Computed values

formula  symmetry  functional  bulk modulus [GPa]
Cs3Mn3V4O16  P-1, #2  r2SCAN+U  38
NaAu3O4  C2/m, #12  r²SCAN  52
SrCaYRuO6  P2_1, #4  r²SCAN  150
SrCo4(TeO3)4Cl2  C2/c, #15  r2SCAN+U+rVV10  43